First-principles data

Compound & Symmetry & Case & Theory & avg. 1NN radial relaxation around the defect (+ outward, − inward) [Å] & Maximum change in position of a host atom [Å] \\
\hline
zinc-blende AlP & F-43m & neutral Al vacancy, 54-atom cell & GGA-PBE & -0.001 & 0.026 \\
MgO2Zn & R-3m & neutral vacant Mg site, cell size N_atoms = 32 & GGA-PBE & 0.141 & 0.172 \\
Ag2CdO4 & I41/amd & neutral vacant Ag site, cell size N_atoms = 28 & GGA-PBE & 0.085 & 0.201 \\
ceria (CeO2) & Fm-3m & neutral vacant Ce site, cell size N_atoms = 24 & GGA-PBEsol & 0.104 & 0.104 \\
GeSi3Sn2 & P3m1 & neutral Si on the Ge site, cell size N_atoms = 24 & GGA-PBE & -0.037 & 0.048 \\
In5IrLa & P4/mmm & neutral Ir on the In site (12-fold site), cell size N_atoms = 28 & GGA-PBE & -0.116 & 0.170 \\
Mo3N4Nb & P-6m2 & neutral vacant N site (next to 6 Mo), cell size N_atoms = 32 & GGA-PBEsol & 0.003 & 0.072 \\
Sb6SeTe8 & Cm & neutral Se on the Sb site (site 2 of 4), cell size N_atoms = 30 & r²SCAN+D3(BJ) & 0.098 & 0.476 \\
WMo3Si8 & C2/m & neutral Si vacancy (site 4 of 4), 36-atom cell & r2SCAN meta-GGA & -0.004 & 0.091 \\
TaNbTe8 & P422 & neutral Nb vacancy, 40-atom cell & GGA-PBEsol & -0.153 & 0.337 \\
TaMoS2Se2 & P-6m2 & neutral Se-on-S antisite, 24-atom cell & PBE+D3(BJ) & 0.029 & 0.029 \\
BiIn2 & P63/mmc & neutral vacant In site (11-fold site), cell size N_atoms = 36 & DFT-LDA & -0.068 & 0.141 \\
Ga2InN3 & I-4m2 & neutral vacant Ga site, +2% biaxial strain in the (001) plane of the ordered structure, 30-atom supercell & GGA-PBEsol & 0.310 & 0.340 \\
Ta2NbC3 & P-3m1 & neutral C vacancy (next to 6 Ta), 24-atom cell & r2SCAN meta-GGA & 0.021 & 0.040 \\
CHfNZr & P4/mmm & neutral vacant C site, cell size N_atoms = 32 & GGA-PBEsol & 0.079 & 0.082 \\
GaIr4Mg2Sb & R-3m & neutral vacant Ir site (8-fold site), cell size N_atoms = 32 & GGA-PBE & -0.127 & 0.333 \\